formula & symmetry & case & method & remark & result \\
\hline
ordered Zr0.5Ti0.5O2 & #5 & - & PBEsol & - & lowest optical-branch frequency at the BZ center (negative for an imaginary mode) 112.9 cm-1; mean κ_lat (T = 300 K) 4.942 W m-1 K-1; isotropic average of the lattice thermal conductivity tensor at 300 K in the absence of isotopic disorder 4.957 W m-1 K-1 \\
Ti3Mo2 intermetallic & #166 & - & HSE06 & - & E_f -0.09 eV/atom \\
ScNiZn4 & P-6m2 & on the lattice of YNiZn4 & PBEsol & - & c-axis resistivity–mean free path product 10.09 10⁻¹⁶ Ω m² \\
manganese cobalt gold nitride MnCo2AuN & #123 & - & optPBE-vdW & - & average volume per atom 11.8 Å³/atom \\
ordered Cs0.25Rb0.25Li0.5Br0.75Cl0.25 & #38 & - & rSCAN & doubtful: it includes the strain energy of another functional's geometry & E_f -1.99 eV/atom \\
Pt2CuAg5 intermetallic & #139 & - & EAM (force field) & - & shear sound speed (polycrystalline) 1.921 km/s; elastic-constant Debye temperature TD 258.2 K \\
A15 SnMo3 & #223 & - & LAK & - & E_f 0.10 eV/atom \\
MnGaAl intermetallic & #131 & - & PBEsol & - & stiffness matrix element C13 55.76 GPa; stiffness matrix element C33 313.5 GPa; stiffness matrix element C44 81.31 GPa; maximum site-projected spin moment 1.446 μ_B; Poisson's ratio (Hill) 0.226; vL (polycrystal) 6.287 km/s \\
ZnCdMgTe2Se & #5 & - & PET-MAD-S 1.6 (machine-learned potential) & - & average volume per atom 30.1 Å³/atom \\
K2CaZn2Te4 & C2/m & - & LDA & - & average volume per atom 30.0 Å³/atom \\
indium gallium nitride In2GaN3 & #164 & - & PBEsol & - & lowest optical-branch frequency at the BZ center (negative for an imaginary mode) 105.5 cm-1; mean κ_lat (T = 300 K) 3.735 W m-1 K-1; lattice contribution to the thermal conductivity normal to the c axis at 300 K 3.667 W m-1 K-1; lattice thermal conductivity in the c direction at 300 K 3.870 W m-1 K-1; isotropic average of the lattice thermal conductivity tensor at 300 K in the absence of isotopic disorder 3.738 W m-1 K-1 \\
MoWS6 & P4/n & - & PBEsol & doubtful: it relaxed to a cell whose proportions differ from the given one's by over 8% & static k value 11.9 \\
rubidium thallium indium oxide Rb3Tl2InO6 & #12 & - & MACE-MPA-0 (machine-learned potential) & - & lowest optical-branch frequency at the BZ center (negative for an imaginary mode) 62.43 cm-1 \\
Sc3Cu2Zn3 & P-62m & - & r2SCAN+SOC & - & average volume per atom 17.1 Å³/atom \\
cesium potassium gold bromide CsK2Au3Br6 & #12 & - & HSE06 & doubtful & reciprocal of the direction-averaged inverse hole effective mass 1.923 mₑ \\
cesium rubidium gold fluoride CsRbAuF6 & #8 & - & PET-MAD-S 1.6 (machine-learned potential) & - & polycrystalline shear modulus in the Voigt-Reuss-Hill approximation 14.57 GPa; Young's modulus (Voigt–Reuss–Hill average) 36.75 GPa; Poisson's ratio (Hill) 0.261; vL (polycrystal) 2.861 km/s; shear sound speed (polycrystalline) 1.626 km/s; elastic-constant Debye temperature TD 206.4 K \\
sodium calcium cadmium antimonide NaCaCdSb & #216 & - & PET-OMAD-S (machine-learned potential) & - & average volume per atom 26.3 Å³/atom \\
Nb3Cr & P4/mmm & - & HSE06 & - & average volume per atom 16.2 Å³/atom \\
Al3P2As & P3m1 & - & PBEsol & - & E_f -0.52 eV/atom \\
strontium bismuth tantalum oxide Sr2BiTaO6 & #148 & - & optB88-vdW & doubtful & average electron effective mass 0.53 mₑ \\
AgNa3Br3I & #221 & - & HSE06 & - & E_f -1.35 eV/atom \\
mercury lead sulfide HgPbS2 & #115 & under an applied pressure of 0.5 GPa & PET-OMAD-S (machine-learned potential) & - & average volume per atom 29.4 Å³/atom \\
ordered Mg0.5Cd0.25Hg0.25Te & #156 & - & r2SCAN+rVV10 & - & average volume per atom 34.1 Å³/atom \\
BaPdCuGa & R3m & - & LDA & - & E_f -0.45 eV/atom \\